DFT results

When Zr2N2O [C2/m] is calculated with DFT-r2SCAN, the cell parameter a is 13.69 Å, the b lattice parameter is 3.298 Å, the c-axis lattice parameter is 8.237 Å, the density ρ is 6.170 g/cc, the mean nearest-neighbour (NN) spacing is 2.142 Å and the lattice parameter β (conventional cell) is 100.4 degrees.
We ran DFT-r2SCAN on CaRu2CP [Cmcm] and found that its cell parameter a is 3.811 Å, its b lattice parameter is 10.90 Å, its c-axis lattice parameter is 7.078 Å, its density ρ is 6.444 g/cc, its mean nearest-neighbour (NN) spacing is 2.119 Å and its shortest nearest-neighbor distance is 1.845 Å.
When In4NP2As [Cm] is calculated with PET-MAD-S 1.6 (machine-learned potential), the Debye temperature from elastic constants is 286.4 K.
When Sc2Se3 [R-3m] is calculated with r²SCAN+D3(BJ), the orientationally averaged effective hole mass (harmonic average) is 0.726 m₀.
When a (10-11) film of Mg2LaAs2 (about 10 Å thick (on the ordered crystal's own axes), with P for the outermost As) is calculated with HISS, the theoretical band gap is 0.0 eV.
We ran DFT-r2SCAN on a neutral W vacancy (next to 8 Pt and 4 W) in WPt [Amm2] (Pt-rich limit, 36-atom supercell) and found that its defect formation enthalpy ΔH_f is 2.5 eV.
When CoCuCrS4 [P222] is calculated with rVV10, the ΔE_mix vs. P-42m Cu2CrS4 and P-42m Co2CrS4 is 6.681 meV/atom and the Poisson's ratio (Voigt–Reuss–Hill average) is 0.299.
When Cu8Sb [I4/mmm] is calculated with DFT-PBEsol, the DOS near E_F (about ±0.4 eV) is 0.315 states/eV per atom.
When Sc substituting for Co in L10 CoPt [P4/mmm] (1 in 16) is calculated with DFT-PBEsol, the substitution energy E_sub is -2.4 eV.
When a sheet of Hf2TaS3Se3 [R3] (thickness of 2 layers) is calculated with rVV10, the cleaving energy is 0.4 J m⁻².
We ran DFT-HSE06 on a (100)-oriented ScPd2Cu surface [I4/mmm] (film 8.0 angstroms in thickness) and found that its work function Φ is 3.9 eV.
We ran HSE12s on a (010)-oriented SnSi2Ge3 surface [Cmc21] (10.5-Å-thick slab passivated with hydrogen) and found that its theoretical band gap is 0.6 eV.